We ran r²SCAN+D3 on (COS)(CO2)8 in Cm and found that its shear modulus is 3 GPa and its Young's modulus is 8 GPa. When BiSbSe2S in C2/m is calculated with r²SCAN+D4, the shear modulus is 16 GPa and the Young's modulus is 41 GPa. We ran r2SCAN on LiBa2BiSe in P63/mmc and found that its shear modulus is 23 GPa and its Young's modulus is 56 GPa. When Mg4FeRh6P6 in Im-3m is calculated with r2SCAN, the shear modulus is 88 GPa and the Young's modulus is 222 GPa. When CsMg3PTe2 in P42/mmc is calculated with r2SCAN, the shear modulus is 8 GPa and the Young's modulus is 23 GPa. When ScZr3C2 in R-3m is calculated with r2SCAN, the shear modulus is 64 GPa and the Young's modulus is 162 GPa. We ran r²SCAN+rVV10 on Cs3In2AlTe6 in I4/mcm and found that its shear modulus is 12 GPa and its Young's modulus is 29 GPa. We ran r2SCAN on Y3Pd3Ga8 in Immm and found that its shear modulus is 60 GPa and its Young's modulus is 150 GPa. When KGaPo2 in I4/mcm is calculated with r2SCAN, the shear modulus is 11 GPa and the Young's modulus is 29 GPa. We ran r2SCAN on IrAu15Al32 in Im-3m and found that its shear modulus is 48 GPa and its Young's modulus is 128 GPa. When TaSbO4 in Pnna is calculated with r2SCAN, the shear modulus is 52 GPa and the Young's modulus is 134 GPa. We ran r2SCAN on Be3ScN3 in R-3 and found that its shear modulus is 170 GPa and its Young's modulus is 400 GPa.